With scalar-relativistic r2SCAN, we obtain for the Ne + S system (two neutral atoms in free space) (lowest-lying state found, classical elastic scattering, repulsive part of the interaction, Ne initially at rest, vs. S lab kinetic energy) (remark: not checked against measurements) a nuclear stopping cross section (at 259 eV) of 272 eV Å², a nuclear stopping cross section (at 777 eV) of 476 eV Å², a nuclear stopping cross section (at 2589 eV) of 705 eV Å² and a nuclear stopping cross section (at 7766 eV) of 838 eV Å².

With scalar-relativistic r2SCAN, we obtain for the Kr + Lu system (two neutral atoms in free space) (lowest-lying state found, classical elastic scattering, repulsive part of the interaction, Kr initially at rest, vs. Lu lab kinetic energy) (remark: not checked against measurements) a nuclear stopping cross section (at 309 eV) of 690 eV Å², a nuclear stopping cross section (at 926 eV) of 1280 eV Å², a nuclear stopping cross section (at 3088 eV) of 2370 eV Å² and a nuclear stopping cross section (at 9264 eV) of 3960 eV Å².

With scalar-relativistic r2SCAN, we obtain for the B + Cd system (two neutral atoms in free space) (lowest-lying state found, classical elastic scattering, repulsive part of the interaction, Cd initially at rest, vs. B lab kinetic energy) (remark: not checked against measurements) a nuclear stopping cross section (at 110 eV) of 43.5 eV Å², a nuclear stopping cross section (at 329 eV) of 74.8 eV Å², a nuclear stopping cross section (at 1096 eV) of 116 eV Å² and a nuclear stopping cross section (at 3288 eV) of 148 eV Å².

With scalar-relativistic r2SCAN, we obtain for the Ga + Ag system (two neutral atoms in free space) (lowest-lying state found, classical elastic scattering, repulsive part of the interaction, Ag initially at rest, vs. Ga lab kinetic energy) (remark: not checked against measurements) a nuclear stopping cross section (at 165 eV) of 345 eV Å², a nuclear stopping cross section (at 494 eV) of 664 eV Å², a nuclear stopping cross section (at 1646 eV) of 1190 eV Å² and a nuclear stopping cross section (at 4939 eV) of 1920 eV Å².

With scalar-relativistic r2SCAN, we obtain for an isolated pair of neutral Cs and Ta atoms (lowest electronic state found, classical scattering by the repulsive part of the potential, Cs striking Ta at rest, by laboratory energy) (remark: not checked against measurements) a nuclear stopping cross section (at 173 eV) of 504 eV Å², a nuclear stopping cross section (at 520 eV) of 964 eV Å², a nuclear stopping cross section (at 1734 eV) of 1820 eV Å² and a nuclear stopping cross section (at 5203 eV) of 3060 eV Å².

With scalar-relativistic r2SCAN, we obtain for an isolated pair of neutral Br and Xe atoms (lowest electronic state found, classical scattering by the repulsive part of the potential, Xe striking Br at rest, by laboratory energy) (remark: not checked against measurements) a nuclear stopping cross section (at 264 eV) of 697 eV Å², a nuclear stopping cross section (at 793 eV) of 1270 eV Å², a nuclear stopping cross section (at 2643 eV) of 2270 eV Å² and a nuclear stopping cross section (at 7929 eV) of 3550 eV Å².

Calculations on an isolated pair of neutral Cu and Mo atoms (lowest electronic state found, classical scattering by the repulsive part of the potential, Mo striking Cu at rest, by laboratory energy) with scalar-relativistic r2SCAN (remark: not checked against measurements) yield a nuclear stopping cross section (at 251 eV) of 469 eV Å², a nuclear stopping cross section (at 753 eV) of 886 eV Å², a nuclear stopping cross section (at 2510 eV) of 1670 eV Å² and a nuclear stopping cross section (at 7530 eV) of 2710 eV Å².

Calculations on the N + Al system (two neutral atoms in free space) (lowest-lying state found, classical elastic scattering, repulsive part of the interaction, Al initially at rest, vs. N lab kinetic energy) with scalar-relativistic r2SCAN (remark: not checked against measurements) yield a nuclear stopping cross section (at 152 eV) of 126 eV Å², a nuclear stopping cross section (at 456 eV) of 189 eV Å², a nuclear stopping cross section (at 1519 eV) of 267 eV Å² and a nuclear stopping cross section (at 4557 eV) of 298 eV Å².

Calculations on an isolated pair of neutral Ni and Tc atoms (lowest electronic state found, classical scattering by the repulsive part of the potential, Ni striking Tc at rest, by laboratory energy) with scalar-relativistic r2SCAN (remark: not checked against measurements) yield a nuclear stopping cross section (at 160 eV) of 279 eV Å², a nuclear stopping cross section (at 480 eV) of 539 eV Å², a nuclear stopping cross section (at 1599 eV) of 1030 eV Å² and a nuclear stopping cross section (at 4798 eV) of 1670 eV Å².

Calculations on the Cu + Sn system (two neutral atoms in free space) (lowest-lying state found, classical elastic scattering, repulsive part of the interaction, Cu initially at rest, vs. Sn lab kinetic energy) with scalar-relativistic r2SCAN (remark: not checked against measurements) yield a nuclear stopping cross section (at 287 eV) of 565 eV Å², a nuclear stopping cross section (at 860 eV) of 1100 eV Å², a nuclear stopping cross section (at 2868 eV) of 1980 eV Å² and a nuclear stopping cross section (at 8604 eV) of 3170 eV Å².

With scalar-relativistic r2SCAN, we obtain for the Co + Ag system (two neutral atoms in free space) (lowest-lying state found, classical elastic scattering, repulsive part of the interaction, Co initially at rest, vs. Ag lab kinetic energy) (remark: not checked against measurements) a nuclear stopping cross section (at 283 eV) of 531 eV Å², a nuclear stopping cross section (at 849 eV) of 991 eV Å², a nuclear stopping cross section (at 2830 eV) of 1820 eV Å² and a nuclear stopping cross section (at 8491 eV) of 2970 eV Å².

Calculations on the Cr + Tl system (two neutral atoms in free space) (lowest-lying state found, classical elastic scattering, repulsive part of the interaction, Tl initially at rest, vs. Cr lab kinetic energy) with scalar-relativistic r2SCAN (remark: not checked against measurements) yield a nuclear stopping cross section (at 125 eV) of 196 eV Å², a nuclear stopping cross section (at 376 eV) of 359 eV Å², a nuclear stopping cross section (at 1254 eV) of 660 eV Å² and a nuclear stopping cross section (at 3763 eV) of 1080 eV Å².

Calculations on the He + Zn system (two neutral atoms in free space) (lowest-lying state found, classical elastic scattering, repulsive part of the interaction, He initially at rest, vs. Zn lab kinetic energy) with scalar-relativistic r2SCAN (remark: not checked against measurements) yield a nuclear stopping cross section (at 1733 eV) of 235 eV Å², a nuclear stopping cross section (at 5200 eV) of 331 eV Å², a nuclear stopping cross section (at 17334 eV) of 432 eV Å² and a nuclear stopping cross section (at 52003 eV) of 470 eV Å².

With scalar-relativistic r2SCAN, we obtain for an isolated pair of neutral C and Br atoms (lowest electronic state found, classical scattering by the repulsive part of the potential, C striking Br at rest, by laboratory energy) (remark: not checked against measurements) a nuclear stopping cross section (at 115 eV) of 64.4 eV Å², a nuclear stopping cross section (at 345 eV) of 107 eV Å², a nuclear stopping cross section (at 1150 eV) of 160 eV Å² and a nuclear stopping cross section (at 3451 eV) of 203 eV Å².

Calculations on the N + Ge system (two neutral atoms in free space) (lowest-lying state found, classical elastic scattering, repulsive part of the interaction, N initially at rest, vs. Ge lab kinetic energy) with scalar-relativistic r2SCAN (remark: not checked against measurements) yield a nuclear stopping cross section (at 619 eV) of 387 eV Å², a nuclear stopping cross section (at 1856 eV) of 650 eV Å², a nuclear stopping cross section (at 6185 eV) of 1020 eV Å² and a nuclear stopping cross section (at 18556 eV) of 1340 eV Å².

With scalar-relativistic r2SCAN, we obtain for the Ti + I system (two neutral atoms in free space) (lowest-lying state found, classical elastic scattering, repulsive part of the interaction, I initially at rest, vs. Ti lab kinetic energy) (remark: not checked against measurements) a nuclear stopping cross section (at 138 eV) of 266 eV Å², a nuclear stopping cross section (at 413 eV) of 482 eV Å², a nuclear stopping cross section (at 1377 eV) of 812 eV Å² and a nuclear stopping cross section (at 4132 eV) of 1240 eV Å².